DFT results

We ran PBE+D3(BJ) on NbS6Se2Sn3 [P-3m1] and found that its density of states N(E) averaged over approximately EF ± 0.4 eV is 0.243 states/eV per atom.

When AgAl2NiRu [I4mm] is calculated with PBE, the density of states N(E) averaged over approximately EF ± 0.4 eV is 0.425 states/eV per atom.

When Sb incorporated on the Mo sublattice in MoN4Nb2Ti [P-6m2] (1-in-4 replacement) is calculated with PBEsol, the density of states N(E) averaged over approximately EF ± 0.4 eV is 0.488 states/eV per atom.

We ran PBE on a neutral vacancy on the Sn sublattice (site 5 of 5) in NaSn2 [C2/m] (24-atom simulation cell) and found that its density of states N(E) averaged over approximately EF ± 0.4 eV is 0.292 states/eV per atom.

When diamond-cubic Ge [Fd-3m] is calculated with GFN1-xTB (tight binding), the density of states N(E) averaged over approximately EF ± 0.4 eV is 0.062 states/eV per atom.

When Sb incorporated on the Te sublattice in S2SeSn2Te [P3m1] (biaxially strained by +1% in the ordered crystal's own (0001) plane, 1 out of 4) is calculated with PBE+D3(BJ), the density of states N(E) averaged over approximately EF ± 0.4 eV is 0.296 states/eV per atom.

We ran PBE on TaNbN2 [P31m] and found that its density of states N(E) averaged over approximately EF ± 0.4 eV is 0.122 states/eV per atom.

When Ge3Si3Sn2 [Pm] is calculated with LDA, the density of states N(E) averaged over approximately EF ± 0.4 eV is 0.105 states/eV per atom.

When a neutral vacancy on the O sublattice (next to 6 Ce) in Ce2LaO3 [P-3m1] (24-atom simulation cell) is calculated with r2SCAN+D3(BJ)-ATM (remark: doubtful), the density of states N(E) averaged over approximately EF ± 0.4 eV is 1.107 states/eV per atom.

We ran LDA on a neutral vacancy on the Hf sublattice (3-fold site) in HfN2W [P3] (36-atom simulation cell) and found that its density of states N(E) averaged over approximately EF ± 0.4 eV is 0.244 states/eV per atom.

We ran r2SCAN+rVV10 on Ti incorporated on the Nb sublattice in C15 Cr2Nb [Fd-3m] (1-in-8 replacement) and found that its density of states N(E) averaged over approximately EF ± 0.4 eV is 0.843 states/eV per atom.

When PtZnZr2 [P4mm] is calculated with r²SCAN, the density of states N(E) averaged over approximately EF ± 0.4 eV is 0.542 states/eV per atom.